Task: estimate the r2SCAN result for Nb2Hf3Sb3 (P4/mmm).
Answer: elongation of the equilibrium shape 1, flatness of the equilibrium shape 1.76, share of the equilibrium shape on its main form of face 44 %, mean surface energy of the equilibrium shape 1.02 J/m², formation energy of a 5 nm particle -0.254 eV per atom and sphericity of the equilibrium shape 0.85

Task: estimate the r2SCAN+rVV10 result for HgBe4Ta2Hf10Si8Te4 (C2/m).
Answer: elongation of the equilibrium shape 1.03, flatness of the equilibrium shape 8.08, share of the equilibrium shape on its main form of face 81 % and mean surface energy of the equilibrium shape 0.44 J/m²

Task: estimate the r2SCAN+rVV10 result for MoSc3N4 (P2/c).
Answer: elongation of the equilibrium shape 1, flatness of the equilibrium shape 1.04, share of the equilibrium shape on its main form of face 66 %, mean surface energy of the equilibrium shape 1.71 J/m², formation energy of a 5 nm particle -1.683 eV per atom and sphericity of the equilibrium shape 0.81

Task: estimate the r2SCAN result for TcReMoSr2TlO12 (C2/c).
Answer: elongation of the equilibrium shape 1.04, flatness of the equilibrium shape 3.62, share of the equilibrium shape on its main form of face 63 %, mean surface energy of the equilibrium shape 0.25 J/m², formation energy of a 5 nm particle -2.182 eV per atom and sphericity of the equilibrium shape 0.70

Task: estimate the r2SCAN result for Sc8InSe6S6 (C2/m).
Answer: elongation of the equilibrium shape 1.14, flatness of the equilibrium shape 1.15, share of the equilibrium shape on its main form of face 35 %, mean surface energy of the equilibrium shape 0.40 J/m² and formation energy of a 5 nm particle -1.829 eV per atom

Q: What does r2SCAN give for α-quartz GeO2 (P3121) (remark: with most of the surface rearranged)?
A: The elongation of the equilibrium shape is 1 and the sphericity of the equilibrium shape is 0.91.

Q: What does r2SCAN give for Zr3Se (P42/n)?
A: The elongation of the equilibrium shape is 1, the flatness of the equilibrium shape is 1.02, the share of the equilibrium shape on its main form of face is 25 %, the mean surface energy of the equilibrium shape is 1.49 J/m², the formation energy of a 5 nm particle is -0.548 eV per atom and the sphericity of the equilibrium shape is 0.96.

Q: What does r2SCAN give for Zr5Ge4 (P41212)?
A: The elongation of the equilibrium shape is 1.07, the flatness of the equilibrium shape is 1, the share of the equilibrium shape on its main form of face is 40 %, the mean surface energy of the equilibrium shape is 1.71 J/m², the formation energy of a 5 nm particle is -0.663 eV per atom and the sphericity of the equilibrium shape is 0.96.